Simulation summary

[r2SCAN+rVV10] porous organosilicate glass (SiCOH) with two methyl groups to three Si (modelled as Si27C18O45H54), one NH3 molecule, at one cell's bottleneck, centred 1.75 Å from the nearest atom of the undisturbed glass, closest contact H to H 2.25 Å, at the transition state (remark: the glass is a bond-switching model; one of the path's saddles is unconfirmed, so the barrier may be too low): harmonic wavenumber of the guest with the glass held still (highest mode) = 3570 cm-1, harmonic wavenumber of the guest with the glass held still (2nd highest mode) = 3560 cm-1, harmonic wavenumber of the guest with the glass held still (3rd highest mode) = 3440 cm-1, harmonic wavenumber of the guest with the glass held still (4th highest mode) = 1650 cm-1, harmonic wavenumber of the guest with the glass held still (5th highest mode) = 1640 cm-1, harmonic wavenumber of the guest with the glass held still (6th highest mode) = 1050 cm-1
[r2SCAN+rVV10] amorphous SiO2 of low density, one CO molecule, at one cell's lowest site, centred 3.28 Å from the nearest atom of the undisturbed glass, closest contact C to O 3.23 Å, at rest (remark: the glass is a bond-switching model): harmonic wavenumber of the guest with the glass held still (highest mode) = 2190 cm-1, harmonic wavenumber of the guest with the glass held still (2nd highest mode) = 120 cm-1, harmonic wavenumber of the guest with the glass held still (3rd highest mode) = 90 cm-1, harmonic wavenumber of the guest with the glass held still (4th highest mode) = 60 cm-1, harmonic wavenumber of the guest with the glass held still (5th highest mode) = 60 cm-1, harmonic wavenumber of the guest with the glass held still (6th highest mode) = 30 cm-1